We ran PBEsol on orthorhombic ordered Mg0.5Zn0.5S0.75Te0.25 (space group Amm2, No. 38) (pressurized to 1 GPa) and found that its V/N is 22.7 Å^3/atom.